Simulation summary

compound & symmetry & case & method & remark & result \\
\hline
α-Al2O3 & R-3c & N replacing O (NO), 1×10²⁰ cm⁻³ of defects in the -1 charge state, neglecting phonon-carrier scattering & HSE06 (partly with r²SCAN force constants) + T-matrix and Boltzmann transport & the same calculation in r2SCAN missed its lab check on dopants that give free carriers; the defect's scattering is probably a little low & avg. phonon-defect relaxation rate 1/τ_def (f = 2 THz) 0.025 ns⁻¹; avg. phonon-defect relaxation rate 1/τ_def (f = 3 THz) 0.14 ns⁻¹; avg. phonon-defect relaxation rate 1/τ_def (f = 4 THz) 0.55 ns⁻¹; avg. phonon-defect relaxation rate 1/τ_def (f = 6 THz) 6.2 ns⁻¹; avg. phonon-defect relaxation rate 1/τ_def (f = 8 THz) 28 ns⁻¹; avg. phonon-defect relaxation rate 1/τ_def (f = 12 THz) 73 ns⁻¹ \\
4H-SiC & P63mc & Ga on C's site, 4H polytype, hexagonal (h) C site, charge -1, no free-carrier scattering, 1e20 defects/cm³ & r²SCAN + T-matrix and Boltzmann transport & this method missed its lab check on dopants that give free carriers; the defect's scattering is probably a little low & avg. phonon-defect relaxation rate 1/τ_def (f = 2 THz) 0.58 ns⁻¹; avg. phonon-defect relaxation rate 1/τ_def (f = 3 THz) 4.7 ns⁻¹; avg. phonon-defect relaxation rate 1/τ_def (f = 4 THz) 41 ns⁻¹; avg. phonon-defect relaxation rate 1/τ_def (f = 6 THz) 190 ns⁻¹; avg. phonon-defect relaxation rate 1/τ_def (f = 8 THz) 110 ns⁻¹; avg. phonon-defect relaxation rate 1/τ_def (f = 12 THz) 110 ns⁻¹ \\
β-Ga2O3 & - & C replacing Ga (CGa), Ga(tet) site, q = +1, relaxed off-site C, N_defect = 1e20 cm^-3, no scattering by free carriers & r²SCAN + T-matrix and Boltzmann transport & this method missed its lab check on dopants that give free carriers; the defect's scattering is probably a little low; the longest shear waves are probably too slow & avg. phonon-defect relaxation rate 1/τ_def (f = 1 THz) 0.82 ns⁻¹ \\
periclase (MgO) & - & Se replacing O (SeO), with 1 × 10²⁰ cm⁻³ of charge-neutral defects & r²SCAN + T-matrix and Boltzmann transport & this method missed its lab check & avg. phonon-defect relaxation rate 1/τ_def (f = 2 THz) 0.74 ns⁻¹; avg. phonon-defect relaxation rate 1/τ_def (f = 3 THz) 4.3 ns⁻¹; avg. phonon-defect relaxation rate 1/τ_def (f = 4 THz) 21 ns⁻¹; avg. phonon-defect relaxation rate 1/τ_def (f = 6 THz) 170 ns⁻¹; avg. phonon-defect relaxation rate 1/τ_def (f = 8 THz) 190 ns⁻¹; avg. phonon-defect relaxation rate 1/τ_def (f = 12 THz) 240 ns⁻¹ \\